Computed values

cubic Pt1 Ta6 V1 (Pm3̄, No. 200) was studied in r²SCAN, where its elastic stiffness constant C11 equals 412 GPa, its elastic stiffness constant C12 equals 125 GPa and its elastic stiffness constant C44 equals 90.4 GPa.